First-principles data

formula; symmetry; case; experimental value; functional; remark; result
Sb2Se3; Pnma; two-dimensional crystal, 2L; bulk Sb2Se3 (orthorhombic, Pnma): smallest direct gap 1.17 eV (298 K); PBE+D3; -; calculated smallest direct gap 0.884 eV
BaSr3Zr2Sn2O12; I4mm; -; -; PBE0+D3(BJ); doubtful: it includes the strain energy of another functional's geometry; ΔE_mix vs. P4/mmm Ba2ZrSnO6 and P4/mmm Sr2ZrSnO6 0.697 meV/atom
Ga3PAs2; Pmn21; (100) surface, 7.9 Å film; -; GGA-PBEsol; -; electron affinity 4.11 eV
InGaS3; R32; Sn substituting for In, 1 in 6; -; GGA-PBEsol; -; "a 6.376 angstrom; c-axis lattice parameter 17.17 angstrom; mean distance between the dopant and its 6 nearest neighbours 2.629 angstrom; relative change in mean atomic volume 0.891 %"